DFT results

| Formula | Symmetry | System | Functional | Remark | Result |
|---|---|---|---|---|---|
| Au_2/1T-SnS2 (monolayer) | - | most stable structure located, not reacted with the substrate | rev-vdW-DF2 | the same calculation in r2SCAN+rVV10 missed its lab check; rests on an intact structure that is metastable against reacting with the surface | per-atom dissociation energy of the supported cluster into isolated adatoms 0.29 eV; detachment energy of one atom to an isolated adatom 0.58 eV |
| BeO | P6_3mc | wurtzite phase, under uniaxial tensile stress in the [0001] direction | r²SCAN | - | d(Be–O) of the most stretched bond at tensile strain ε = 0% 1.653 angstrom; d(Be–O) of the most stretched bond at tensile strain ε = 1% 1.667 angstrom; d(Be–O) of the most stretched bond at tensile strain ε = 2.5% 1.688 angstrom; d(Be–O) of the most stretched bond at tensile strain ε = 5% 1.732 angstrom; d(Be–O) of the most stretched bond at tensile strain ε = 7.5% 1.789 angstrom; d(Be–O) of the most stretched bond at tensile strain ε = 8.8% 1.828 angstrom |
| free-standing (100) slab of antipolar orthorhombic (Pbca) Hf0.5Zr0.5O2 with 6 cation layers | - | Miller indices referred to a 10.0 × 5.2 × 5.1 Å cell, alternating Hf and Zr planes, 2 HF adsorbed per 27 Å² cell on each surface | LDA on r2SCAN+rVV10 geometries | not checked against measurements; sensitive to the arrangement of H | magnitude of the vacuum potential step across the slab 0.00 eV |
| bare (101) surface of anatase TiO2 | - | I atom (bonded to Hf, and to Ti of the surface; one of 3 alike) of intact adsorbed HfI4, adsorbed at a surface density of 0.86 × 10¹⁴ per cm² | r2SCAN ΔSCF on r2SCAN+rVV10 geometries | its lab check passed, but had no case like this | I 3d5/2 binding energy (referenced to the vacuum level of the adsorbate-free surface, calibrated to one measured line) 624.39 eV |
| one Pb atom on free-standing monolayer 1T-HfS2 with one S vacancy in the upper face | - | - | HSE06+rVV10 on r2SCAN+rVV10 geometries | not checked against measurements | activation energy for passing through the sheet from above, starting from the landing site 4.54 eV; through-sheet diffusion barrier from below, starting at the landing site 2.99 eV |
| AlHCl2(ads) on RuAl(110) with Al/Ru termination | - | - | optB88-vdW//rev-vdW-DF2 | the same calculation in rev-vdW-DF2 missed its lab check; some starts fell apart, so it may be short-lived | chemisorption or physisorption energy (negative if bound) -2.83 eV; formation energy E_f with respect to solid aluminum and gaseous HCl and H2 -4.74 eV |
| the reaction MoCp2Cl2* + H* → MoCpCl2* + CpH* on Mo(110) | - | - | optB88-vdW//rev-vdW-DF2 | the same calculation in rev-vdW-DF2 missed its lab check; the barrier may be far too high, as the path may not begin at the reactant's lowest pose; only an estimate, as no saddle converged; further bonds break past the saddle | E_act vs. separately adsorbed reactants 0.96 eV |
| amorphous gallium-zinc oxide (1:1 Ga:Zn) | - | Zn atom (bonded to 4 O; 3.07 Å from the defect) at an O vacancy (charge 0; the missing O was bonded to 2 Ga and 1 Zn; nearest metals Ga at 1.4 Å, Zn at 1.8 Å, Ga at 2.0 Å, Zn at 3.1 Å and Zn at 3.2 Å) | r²SCAN | not checked against measurements; a learned potential made the glass; with the core hole its sign may differ | Zn 1s XPS binding energy shift (initial-state approximation) referenced to the mean of all Zn sites in the defect-free film 0.16 eV; Zn 1s binding energy shift without final-state effects, relative to the same atom in the absence of the defect 0.36 eV |
| surface reaction NH2N_ads → NHN_ads + H_ads on single-crystal Ir(100) | - | - | rev-vdW-DF2 | not checked against measurements | reaction energy E_rxn, non-interacting separate adsorbates -0.63 eV |
| H-passivated Si(110) (initially one H per top-layer Si) with HCl added at a coverage of 3.2 nm⁻² | - | recoil ejection of SiHCl2 from the surface, 1.25 nm² cell, 0 K, initial velocity along the outward normal given to the whole SiHCl2 unit, which is anchored by 1 Si-Si bond and whose Si sits 1.43 Å below the top atom | r2SCAN molecular dynamics | not checked against measurements | est. post-escape outward K.E. of SiHCl2 (recoil energy 5.125 eV) 0.09 eV; est. post-escape outward K.E. of SiHCl2 (recoil energy 5.407 eV) 0.31 eV |
| (001) surface of CuCl2 | - | top Cu atom (originally bonded to 4 Cl) carrying 2 acnac (the surface has 2 Cl fewer; acnac = 4-iminopent-2-en-2-olate), surface unit cell of 1.67 nm² | r2SCAN+rVV10 | a lower magnetic state may exist; a state is an ion pair, not a neutral adsorbed molecule; a state may be metastable; an electron also moves, which the equation doesn't show; its electronic state is in doubt | Bader charge q of the copper atom 1.26 e; total ligand charge from Bader analysis -0.38 e; outward relaxation of the Cu atom 4.10 angstrom; number of remaining Cu–surface bonds 0 |
| amorphous indium-gallium oxide (1:5 In:Ga) | - | Ga atom (bonded to 4 O; to 5 O without the defect; 2.05 Å from the defect) at an O vacancy (charge +2; the missing O was bonded to 3 Ga; nearest metals Ga at 1.8 Å, Ga at 2.0 Å, Ga at 2.3 Å, Ga at 2.5 Å and Ga at 3.2 Å) | r²SCAN | such values missed their lab check; a learned potential made the glass; includes a lasting rearrangement of the glass; the sign means little, as η is near 1 | ⁷¹Ga quadrupolar coupling constant C_Q -21.9 MHz; electric-field-gradient (EFG) asymmetry η 0.96 |
| bulk Cu2O | Pn-3m | etch reaction 1/2 Cu2O(s) + HCl(g) + NH3(g) → CuCl(NH3)(g) + 0.5 H2O(g) | r2SCAN+rVV10 | - | total reaction energy per atom removed -0.14 eV |
| wurtzite GaN with Mg on 8.33% of the cation sites and Si on 8.33% of the cation sites | - | (0001) film at 0% biaxial strain, one quasi-random Ga40Mg4Si4N48 cell, uniform polarization reversal through the layered hexagonal structure | PBEsol | the same calculation in r2SCAN+rVV10 missed its lab check; real films switch at far lower fields | forward-switching intrinsic Ec, from the steepest gradient of the energy–polarization path 42.1 MV/cm; intrinsic switching field from the maximum slope of the energy path, backward 40.5 MV/cm |
| the reaction HCOOH* → CHOH* + O* on Rh(111) precovered with 3.0 PF3 per nm² | - | 1.01 nm² cell | RPBE//rev-vdW-DF2 | not checked against measurements; an adsorbed state may be short-lived | reaction energy E_rxn, non-interacting separate adsorbates 0.54 eV |
| third transition state (TS3) in the aqueous H2SO5 oxidation of the Si-Ge bond of the SiH(GeH3)(OH)-GeH3 cluster model of SiGe | - | 3 further explicit waters, etchant at 1 mol/L, its parts already together, multistep oxidation; at this point: Si-O forms, Ge-O forms, Si-Ge breaks, O-O breaks and H transfer | ωB97M-V/SMD//B3LYP-D4 | probably too high, as this functional overestimates saddles with a long O-O bond | Wiberg bond index of the Si–Ge bond to the leaving group 0.72; intrinsic atomic orbital partial charge on the central silicon atom 0.81 e; charge of the departing Ge atom in the intrinsic atomic orbital basis 0.28 e; Wiberg index of the developing Si···O bond 0.07 |